Calculated properties

compound, space group, experiment, method, result
La2 Mg1 O6 Tc1, C2/m, -, r2SCAN meta-GGA, m* of holes at 6° from the normal to (100) 2.6 m_e; hole effective mass at 6° from the c axis 5.5 m_e; mh* along b 5.8 m_e
Br3 Cs1 Eu1, Pnma, -, r2SCAN+rVV10, hole effective mass along [100] 23 m_e; mh* along b 25 m_e; hole effective mass along c 27 m_e
Ag2 Ni1 Se6 Ti2, P-31m, -, r2SCAN meta-GGA, m* of holes parallel to the (001) plane 0.32 m_e; hole effective mass along c 1.4 m_e
MnSn2Br6, C2/m, -, r2SCAN+U+rVV10, m* of holes at 4° from the normal to (100) 1.2 m_e; mh* along b 2.1 m_e; hole effective mass at 4° from the c axis 3.9 m_e
Ag1 Br3, R-3m, -, r2SCAN+rVV10, m* of holes parallel to the (001) plane 1.3 m_e; hole effective mass along c 0.92 m_e
H1 La2 Li1 O3, Immm, -, r2SCAN meta-GGA, hole effective mass along [100] 0.62 m_e; mh* along b 0.79 m_e
Mg2 O6 Sb1 Sc1, R3, -, r2SCAN meta-GGA, m* of holes parallel to the (001) plane 5.5 m_e; hole effective mass along c 4.2 m_e
AlCm3S6, Cmc21, -, r2SCAN meta-GGA, hole effective mass along c 0.65 m_e; hole effective mass along [100] 5.9 m_e; mh* along b 15 m_e
C14H19NO2, P21, -, r2SCAN+rVV10, mh* along b 1.7 m_e; hole effective mass at 3° from the a axis 6.1 m_e; hole effective mass mh* at 3° from the (001) normal 46 m_e
Cl3 Mn1 Tl1, Pnma, -, r2SCAN+U+rVV10, mh* along b 2.2 m_e; hole effective mass along [100] 15 m_e; hole effective mass along c 16 m_e
O8 Ti3 Zn2, C2/m, -, r2SCAN meta-GGA, hole effective mass at 15° from the a axis 1.3 m_e; hole effective mass mh* at 15° from the (001) normal 2.5 m_e; mh* along b 6.0 m_e
ordered Rb0.5K0.5AgBr2, I222, -, r2SCAN+rVV10, mh* along b 0.46 m_e; hole effective mass along [100] 0.49 m_e; hole effective mass along c 2.0 m_e
Cd1 O6 Pb2 Te1, C2/c, -, r2SCAN meta-GGA, mh* along b 1.6 m_e; hole effective mass at 5° from the a axis 2.8 m_e; hole effective mass mh* at 5° from the (001) normal 5.9 m_e
ordered Ba0.5Sr0.5As, P-62m, -, r2SCAN+rVV10, m* of holes parallel to the (001) plane 1.1 m_e; hole effective mass along c 0.52 m_e
Cl4 O1 Rb2 Se1, Cmcm, -, r2SCAN+rVV10, hole effective mass along [100] 1.4 m_e; hole effective mass along c 23 m_e
CaO2, C2/c, -, r2SCAN meta-GGA, hole effective mass at 16° from the a axis 1.6 m_e; mh* along b 4.2 m_e; hole effective mass mh* at 16° from the (001) normal 5.4 m_e
Co1 N2 Sr2, I4/mmm, -, r2SCAN meta-GGA, m* of holes parallel to the (001) plane 0.73 m_e; hole effective mass along c 36 m_e
Ruddlesden–Popper La2Ag2Ti3O10, -, -, r2SCAN meta-GGA, m* of holes parallel to the (001) plane 2.4 m_e; hole effective mass along c 16 m_e
Hg1 Na4 Sb2, R-3m, -, r2SCAN+rVV10, m* of holes parallel to the (001) plane 0.84 m_e; hole effective mass along c 1.2 m_e
Mn1 Te3 Zn2, P3m1, -, r2SCAN+rVV10, m* of holes parallel to the (001) plane 0.45 m_e; hole effective mass along c 4.0 m_e
C8H5N4NaO4, P-1, -, r2SCAN+rVV10, hole effective mass at 16° from the a axis 8.1 m_e; hole effective mass along a direction 8° from [101] 39 m_e
Ba1 Bi1 I1 O2, Cmcm, -, r2SCAN meta-GGA, hole effective mass along [100] 1.4 m_e; hole effective mass along c 2.8 m_e; mh* along b 34 m_e
C11H10CrO3, P21/m, -, r2SCAN+rVV10, hole effective mass along c 7.1 m_e; mh* along b 10 m_e; hole effective mass perpendicular to the bc plane 40 m_e
Rb2P3, Fddd, -, r2SCAN+rVV10, mh* along b 3.1 m_e; hole effective mass along c 3.5 m_e; hole effective mass along [100] 5.6 m_e
Si, C2/m, Si (phase not stated): hole mass = 0.16 m_e (lowest hole mass), r2SCAN meta-GGA, mh* along b 0.14 m_e; hole effective mass at 3° from the a axis 0.43 m_e; hole effective mass mh* at 3° from the (001) normal 2.7 m_e
Cl3 Pm1, P63/mmc, -, r2SCAN+rVV10, m* of holes parallel to the (001) plane 1.2 m_e; hole effective mass along c 5.6 m_e
Er1 O14 P5, C2/c, -, r2SCAN meta-GGA, hole effective mass along c 3.8 m_e; hole effective mass along [100] 11 m_e; mh* along b 15 m_e
Ba1 Cu4 S2 Se1, P4/mmm, -, r2SCAN meta-GGA, m* of holes parallel to the (001) plane 0.68 m_e; hole effective mass along c 8.3 m_e
As1 Br6 Rb3, P21/c, -, r2SCAN+rVV10, hole effective mass mh* at 7° from the (001) normal 3.7 m_e; hole effective mass at 7° from the a axis 4.4 m_e; mh* along b 4.4 m_e
F5 K1 S1, Cc, -, r2SCAN meta-GGA, hole effective mass along a direction 19° from [10−1] 10 m_e; hole effective mass along a direction 10° from [101] 15 m_e; mh* along b 17 m_e
Ag2 H1 O4 P1, P3112, -, r2SCAN meta-GGA, m* of holes parallel to the (001) plane 7.9 m_e; hole effective mass along c 8.2 m_e
C15H11CrNO3, P-1, -, r2SCAN+rVV10, hole effective mass along a direction 18° from [1−11] 12 m_e; hole effective mass mh* at 20° from the b* axis 22 m_e